Simulation summary

Calculations on AlSBr (space group P3m1) with rev-vdW-DF2 yield a ΔE (vs. P21/m phase) of 4.89 meV per atom. With r²SCAN, we obtain for intermetallic BaBi2 (space group C2/m) a ΔE (vs. P21/m phase) of 79.69 meV per atom.